Simulation summary

trigonal TiSn2O6 [P-31m, No. 162], P-31m atomic arrangement with 33% mixed pairs by DFT-HSE06 (remark: doubtful: it includes the strain energy of another functional's geometry) -> energy relative to the P-31m ordering with 67% unlike pairs -72.33 meV atom⁻¹
trigonal Pd2AuTe6 [P-31c, No. 163] by r2SCAN+SOC (remark: doubtful: it includes the strain energy of another functional's geometry) -> energy relative to the P-31m ordering with 67% unlike pairs 3.022 meV atom⁻¹